DFT results

amorphous HfO2 film surface with an areal OH density of 6.7/nm², reaction O-H* + HfCl4 → O-HfCl3* + HCl at a full inhibitor layer of phenylphosphonic acid (bound by PhPO3H2 + OH* → PC6H5O3* + H* + H2O; 3.3 per nm²), 1.19 nm² surface unit cell
functional: r2SCAN+rVV10
remark: not checked against measurements; one patch of a glass that a learned potential made
reaction energy (from the separated reactants to the adsorbed products): -0.62 eV
reaction energy (from the separated reactants to the separated products): -0.84 eV